Computed values

With r²SCAN+rVV10, we obtain for one Li atom on a freestanding ML h-BN membrane with a single B-site vacancy (V_B) (remark: not checked against measurements; leaving the opening costs more) an activation energy for penetration of the sheet from the site where it lands of 1.63 eV. Calculations on the gas-phase reaction Si(OSiMe3)4 → Si(OSiMe3)3 + OSiMe3 with a collision-limit estimate on ωB97M-V//PBE0-D3(BJ) (remark: not checked against measurements) yield a log10 of the upper-bound first-order rate constant (s⁻¹) in the high-pressure limit at 200 °C of -47.7, a log10 of the upper-bound first-order rate constant (s⁻¹) in the high-pressure limit at 300 °C of -35.8 and a log10 of the upper-bound first-order rate constant (s⁻¹) in the high-pressure limit at 400 °C of -27.5.